Simulation summary

Formula & Symmetry & Case & Method & Result \\
\hline
Fe1 Ti4 & I4/m & P = 6 GPa & PBEsol+DMFT & largest lasting moment of a d shell in the paramagnet 0.166 μB; largest instantaneous moment of a d shell 1.662 μB; mass enhancement of the quasiparticles 1.199 \\
Ge2 La1 Pd1 Sn1 & I4mm & - & PBEsol+DMFT & largest lasting moment of a d shell in the paramagnet 0.008 μB; largest instantaneous moment of a d shell 0.752 μB; mass enhancement of the quasiparticles 1.003 \\
ZrVRu2 & P4/mmm & - & PBEsol+DMFT & largest lasting moment of a d shell in the paramagnet 0.737 μB; largest instantaneous moment of a d shell 2.010 μB; mass enhancement of the quasiparticles 1.515 \\
LiLuNiSn & F-43m & +1% biaxial strain in the (001) plane & PBEsol+DMFT & largest lasting moment of a d shell in the paramagnet 0.000 μB; largest instantaneous moment of a d shell 0.983 μB \\
C1 Ti1 W1 & P31m & - & PBEsol+DMFT & largest lasting moment of a d shell in the paramagnet 0.075 μB; largest instantaneous moment of a d shell 1.556 μB; mass enhancement of the quasiparticles 1.061 \\
B19 MoRh & Pmma & - & PBEsol+DMFT & largest lasting moment of a d shell in the paramagnet 0.087 μB; largest instantaneous moment of a d shell 1.787 μB; mass enhancement of the quasiparticles 1.136 \\
LiRuF6 & P312 & -1.2% biaxial strain in the (0001) plane & PBEsol+DMFT & largest lasting moment of a d shell in the paramagnet 2.604 μB; largest instantaneous moment of a d shell 2.833 μB \\
SrNiLiGa & R3m & - & PBEsol+DMFT & largest lasting moment of a d shell in the paramagnet 0.063 μB; largest instantaneous moment of a d shell 0.944 μB; mass enhancement of the quasiparticles 1.142 \\
Pt1 S2 Se2 Ti1 & P3m1 & - & PBEsol+DMFT & largest lasting moment of a d shell in the paramagnet 0.055 μB; largest instantaneous moment of a d shell 1.452 μB \\
Al3 Ca1 Fe2 & P4/mmm & +1.12% shear deformation between [110] and [001] & PBEsol+DMFT & largest lasting moment of a d shell in the paramagnet 1.161 μB; largest instantaneous moment of a d shell 1.984 μB; mass enhancement of the quasiparticles 2.518 \\
Mo1 Se4 Zr1 & C2/m & - & PBEsol+DMFT & largest lasting moment of a d shell in the paramagnet 1.331 μB; largest instantaneous moment of a d shell 2.174 μB; mass enhancement of the quasiparticles 2.162 \\
Ag1 Co1 Ir1 Ni1 & Pmm2 & +0.5% [010] uniaxial strain & PBEsol+DMFT & largest lasting moment of a d shell in the paramagnet 1.223 μB; largest instantaneous moment of a d shell 1.778 μB; mass enhancement of the quasiparticles 2.654 \\
Co1 Nd1 Si3 & I4mm & - & PBEsol+DMFT & largest lasting moment of a d shell in the paramagnet 0.049 μB; largest instantaneous moment of a d shell 1.315 μB; mass enhancement of the quasiparticles 1.078 \\
FeIr3Al2 & P-3m1 & - & PBEsol+DMFT & largest lasting moment of a d shell in the paramagnet 2.839 μB; largest instantaneous moment of a d shell 2.987 μB \\
Ti6Ga2N & I4/mmm & - & PBEsol+DMFT & largest lasting moment of a d shell in the paramagnet 0.242 μB; largest instantaneous moment of a d shell 1.639 μB; mass enhancement of the quasiparticles 1.301 \\
Al1 Co2 Si1 & Fm-3m & - & PBEsol+DMFT & largest lasting moment of a d shell in the paramagnet 0.302 μB; largest instantaneous moment of a d shell 1.320 μB; mass enhancement of the quasiparticles 1.602 \\
Al1 Hf2 Nb1 & P4/mmm & in the Hf$_{2}$ZrAl lattice & PBEsol+DMFT & largest lasting moment of a d shell in the paramagnet 0.223 μB; largest instantaneous moment of a d shell 1.743 μB; mass enhancement of the quasiparticles 1.088 \\
fluorite-type CoSi$_{2}$ & Fm-3m & - & PBEsol+DMFT & largest lasting moment of a d shell in the paramagnet 0.074 μB; largest instantaneous moment of a d shell 1.273 μB; mass enhancement of the quasiparticles 1.108 \\
MnAs2 & Pnnm & - & PBEsol+DMFT & largest lasting moment of a d shell in the paramagnet 1.194 μB; largest instantaneous moment of a d shell 2.169 μB; mass enhancement of the quasiparticles 2.570 \\
Mo2 N3 V1 & Amm2 & - & PBEsol+DMFT & largest lasting moment of a d shell in the paramagnet 0.112 μB; largest instantaneous moment of a d shell 1.683 μB; mass enhancement of the quasiparticles 1.147 \\
Sn1 V1 & I4/mmm & - & PBEsol+DMFT & largest lasting moment of a d shell in the paramagnet 0.267 μB; largest instantaneous moment of a d shell 1.905 μB; mass enhancement of the quasiparticles 1.290 \\
Be1 Mn3 Te4 & Cm & - & PBEsol+DMFT & largest lasting moment of a d shell in the paramagnet 4.743 μB; largest instantaneous moment of a d shell 4.769 μB \\
ZrTi2Al4 & I4/mmm & - & PBEsol+DMFT & largest lasting moment of a d shell in the paramagnet 0.238 μB; largest instantaneous moment of a d shell 1.664 μB; mass enhancement of the quasiparticles 1.171 \\
Ge1 Hf1 Mn1 & P-62m & - & PBEsol+DMFT & largest lasting moment of a d shell in the paramagnet 2.305 μB; largest instantaneous moment of a d shell 2.875 μB \\